First-principles data

Crystal & System & Functional & Remark & Intrinsic coercive field from the path's steepest slope (forward) [MV/cm] & Intrinsic coercive field from the path's steepest slope (backward) [MV/cm] \\
\hline
vacancy-compensated Y-doped Pca2₁ ZrO$_2$, Y on 6.25% of cation sites and vacancies on 1.56% of O sites & (111) film at -1% biaxial strain, one quasi-random Zr30Y2O63 cell, uniform polarization reversal through the tetragonal structure & DFT (LDA) & the same calculation in r2SCAN+rVV10 missed its lab check; real films switch at far lower fields & 9.2 & 7.8 \\
vacancy-compensated Ca-doped Pca2₁ HfO$_2$, Ca on 3.12% of cation sites and vacancies on 1.56% of O sites & (001) film at -3% biaxial strain, one quasi-random Hf31CaO63 cell, uniform polarization reversal with the polar and spacer layers swapping roles & DFT (LDA) & the same calculation in r2SCAN+rVV10 missed its lab check; real films switch at far lower fields & 14.1 & 14.1 \\
HfO$_2$ (Pca2₁) doped with Ce at 6.25% of the cation sublattice & (111) film at -3% biaxial strain, one quasi-random Hf30Ce2O64 cell, uniform polarization reversal with the polar and spacer layers swapping roles & DFT-PBEsol & the same calculation in r2SCAN+rVV10 missed its lab check; real films switch at far lower fields & 7.9 & 8.0 \\
vacancy-compensated Ba-doped Pca2₁ ZrO$_2$, Ba on 3.12% of cation sites and vacancies on 1.56% of O sites & (111) film at +2% biaxial strain, one quasi-random Zr31BaO63 cell, uniform polarization reversal with the polar and spacer layers swapping roles & DFT (LDA) & the same calculation in r2SCAN+rVV10 missed its lab check; real films switch at far lower fields & 6.8 & 6.5 \\
La-doped wurtzite AlN with La on 8.33% of cation sites & (0001) film at -1% biaxial strain, one quasi-random Al44La4N48 cell, uniform polarization reversal through the layered hexagonal structure & DFT-PBEsol & the same calculation in r2SCAN+rVV10 missed its lab check; real films switch at far lower fields & 39.4 & 38.4 \\
polar orthorhombic (Pca21) HfO2 with Ti on 6.25% of the cation sites & (111) film at -3% biaxial strain, one quasi-random Hf30Ti2O64 cell, uniform polarization reversal with the polar and spacer layers swapping roles & DFT-r2SCAN & the same calculation in r2SCAN+rVV10 missed its lab check; real films switch at far lower fields & 18.6 & 17.1 \\
Si-doped polar orthorhombic (Pca2_1) ZrO$_2$ with Si on 3.12% of the cation sites and uncompensated vacancies on 3.12% of the O sites & stress-free, one quasi-random Zr31SiO62 cell, uniform polarization reversal with oxygen crossing the cation planes, through Pbcm & DFT-r2SCAN & the same calculation in r2SCAN+rVV10 missed its lab check; real films switch at far lower fields & 15.5 & 13.7 \\
polar orthorhombic (Pca21) Hf0.5Zr0.5O2 with La on 6.25% of the cation sites, Ge on 3.12% of the cation sites and compensating vacancies on 1.56% of the O sites & stress-free, one quasi-random Zr15Hf14La2GeO63 cell, uniform polarization reversal with oxygen crossing the cation planes, through Pbcm & r²SCAN+rVV10 & this method missed its lab check; real films switch at far lower fields & 12.3 & 15.9 \\